Within HSE, α-NiS is found to have a lowest ω_opt(Γ) (< 0 if imaginary) of 91.40 cm-1.